1. YBC in P-6m2: r²SCAN+SOC (remark: doubtful: it includes the strain energy of another functional's geometry) mixing enthalpy with respect to P6/mmm YB2 and P6/mmm YC2 -85.24 meV/atom
2. Y2BC3 in Imm2: MACE-MPA-0 (machine-learned potential) (remark: doubtful: the cell and its end members may not have kept one structure) mixing enthalpy with respect to P6/mmm YB2 and P6/mmm YC2 179.7 meV/atom